Q: What does SevenNet-0 (machine-learned potential) give for Mn₂CoZnF₈ in P2/m, #10?
A: The modulus of rigidity (Hill average) is 27.03 GPa, the Hill Young's modulus E_H is 73.48 GPa, the highest zone-center phonon frequency of the computed cell is 455.8 cm-1, the energy relative to the composition-weighted average of Co₃ZnF₈ and Mn₃ZnF₈ in their P2/m forms is -4.028 meV atom⁻¹, the ν_VRH is 0.359 and the longitudinal acoustic velocity (polycrystalline average) is 5.475 km/s.

Task: estimate the PET-MAD-S 1.6 (machine-learned potential) result for Al6As2PSb3 in P31m.
Answer: modulus of rigidity (Hill average) 32.52 GPa, Hill Young's modulus E_H 82.71 GPa, highest zone-center phonon frequency of the computed cell 392.5 cm-1 and energy relative to the composition-weighted average of Al₂AsSb and Al₂PSb in their P3m1 forms -1.245 meV atom⁻¹

Q: What does PET-OMAD-S (machine-learned potential) give for Zn₃Hg₃S₄Se₂ in P1, #1?
A: The modulus of rigidity (Hill average) is 22.00 GPa, the Hill Young's modulus E_H is 59.09 GPa, the highest zone-center phonon frequency of the computed cell is 314.3 cm-1 and the energy relative to the composition-weighted average of Hg₃S₂Se and Zn₃S₂Se in their Cm forms is 16.14 meV atom⁻¹.

Q: What does SevenNet-l3i5 (machine-learned potential) give for K₃S₂O in P3, #143?
A: The modulus of rigidity (Hill average) is 6.98 GPa, the Hill Young's modulus E_H is 19.23 GPa, the highest zone-center phonon frequency of the computed cell is 771.0 cm-1, the ν_VRH is 0.378, the longitudinal acoustic velocity (polycrystalline average) is 4.199 km/s and the transverse elastic wave velocity in the polycrystal is 1.858 km/s.

Task: estimate the MACE-MPA-0+D3(BJ) (machine-learned potential) result for B₄P₃N in P4̄3m, #215.
Answer: modulus of rigidity (Hill average) 79.61 GPa, Hill Young's modulus E_H 202.8 GPa, highest zone-center phonon frequency of the computed cell 510.6 cm-1 and energy relative to the composition-weighted average of BN and BP in their F4̄3m forms 385.7 meV atom⁻¹

Task: estimate the PET-MAD-S 1.6 (machine-learned potential) result for ordered In₀.₅Ga₀.₅Sb₀.₂₅P₀.₇₅ in Fmm2, #42.
Answer: modulus of rigidity (Hill average) 34.87 GPa, Hill Young's modulus E_H 88.29 GPa, highest zone-center phonon frequency of the computed cell 339.8 cm-1, energy relative to the composition-weighted average of InGaSb₂ and InGaP₂ in their P4̄m2 forms 40.59 meV atom⁻¹, ν_VRH 0.266 and empirical-model Hv 5.266 GPa

Q: What does PET-OMat-S (machine-learned potential) give for IrCoNiAl3 in P4mm?
A: The modulus of rigidity (Hill average) is 93.48 GPa, the Hill Young's modulus E_H is 239.6 GPa, the C11 is 272.4 GPa, the C12 is 133.8 GPa, the C13 is 144.3 GPa and the C33 is 253.3 GPa.

Task: estimate the MACE-MPA-0 (machine-learned potential) result for Pd5PtGa2 in I4/mmm.
Answer: modulus of rigidity (Hill average) 49.64 GPa, Hill Young's modulus E_H 133.7 GPa, highest zone-center phonon frequency of the computed cell 224.8 cm-1, ν_VRH 0.347, longitudinal acoustic velocity (polycrystalline average) 4.246 km/s and transverse elastic wave velocity in the polycrystal 2.056 km/s

Task: estimate the CHGNet 0.3.0 (machine-learned potential) result for VSn₃O₈ in Immm, #71.
Answer: modulus of rigidity (Hill average) 48.76 GPa, Hill Young's modulus E_H 132.2 GPa, highest zone-center phonon frequency of the computed cell 687.6 cm-1, energy relative to the composition-weighted average of VO₂ and SnO₂ in their P42/mnm forms -13.31 meV atom⁻¹, ν_VRH 0.355 and longitudinal acoustic velocity (polycrystalline average) 5.939 km/s

Task: estimate the SevenNet-l3i5 (machine-learned potential) result for Mg3ZnSi4N8 in R-3m.
Answer: modulus of rigidity (Hill average) 120.0 GPa, Hill Young's modulus E_H 304.5 GPa, C11 465.4 GPa, C12 173.7 GPa, C13 65.22 GPa and C33 448.6 GPa

Task: estimate the MACE-MPA-0 (machine-learned potential) result for ordered Hf₀.₅Ti₀.₅VO₄ in Pm, #6.
Answer: modulus of rigidity (Hill average) 22.56 GPa, Hill Young's modulus E_H 61.67 GPa, highest zone-center phonon frequency of the computed cell 868.4 cm-1, energy relative to the composition-weighted average of TiVO₄ and HfVO₄ in their Pmc21 forms 3.612 meV atom⁻¹, ν_VRH 0.367 and longitudinal acoustic velocity (polycrystalline average) 5.521 km/s

Q: What does PET-MAD-S 1.6 (machine-learned potential) give for ZnSnAsSb in R3m, #160?
A: The modulus of rigidity (Hill average) is 24.75 GPa, the Hill Young's modulus E_H is 63.19 GPa, the C11 is 91.86 GPa, the C12 is 29.22 GPa, the C13 is 26.01 GPa and the C33 is 79.06 GPa.

Task: estimate the DFT (PBE) result for xenotime yttrium orthophosphate in I4₁/amd, #141.
Answer: modulus of rigidity (Hill average) 60.82 GPa, Hill Young's modulus E_H 158.2 GPa, C11 237.9 GPa, C12 26.67 GPa, C13 90.91 GPa and C33 345.0 GPa

Task: estimate the PET-OMat-S (machine-learned potential) result for Ni4GeSi3 in Pmm2.
Answer: modulus of rigidity (Hill average) 52.45 GPa, Hill Young's modulus E_H 142.0 GPa and ν_VRH 0.354

Q: What does SevenNet-0 (machine-learned potential) give for NaBiSSe in Pmn2₁, #31?
A: The modulus of rigidity (Hill average) is 12.26 GPa, the Hill Young's modulus E_H is 32.78 GPa, the ν_VRH is 0.337, the longitudinal acoustic velocity (polycrystalline average) is 2.977 km/s, the transverse elastic wave velocity in the polycrystal is 1.477 km/s and the θ_D from elastic constants is 168.0 K.

Q: What does PET-OMAD-S+D3(BJ) (machine-learned potential) give for ordered Sc₀.₂₅Al₀.₇₅N in Pm3̄m, #221?
A: The modulus of rigidity (Hill average) is 202.2 GPa, the Hill Young's modulus E_H is 470.1 GPa, the energy relative to the composition-weighted average of ScN and AlN in their Fm3̄m forms is 164.3 meV atom⁻¹, the ν_VRH is 0.163, the longitudinal acoustic velocity (polycrystalline average) is 10.92 km/s and the transverse elastic wave velocity in the polycrystal is 6.933 km/s.